DFT (r2SCAN) gives an In atom (bonded to 6 O; 3.01 Å from the defect) at an O vacancy with one H 3.7 Å away (charge +1; as H on metal; the missing O was bonded to 3 In and 1 Zn; the metals nearest to the vacant site are Zn at 1.6 Å, In at 2.1 Å, In at 2.6 Å, Zn at 3.0 Å and In at 3.0 Å) in amorphous multicomponent oxide with In, Ga and Zn cations in a mole ratio of 5:1:3 (remark: not checked against measurements; a learned potential made the glass; without the cell's charged background, about 0.2 eV higher per unit of positive charge; with the core hole its sign may differ) an initial-state In 1s binding-energy shift (relative to its element's mean in the defect-free film) of 0.00 eV and an initial-state In 1s binding-energy shift (relative to the same atom without the defect) of -0.23 eV.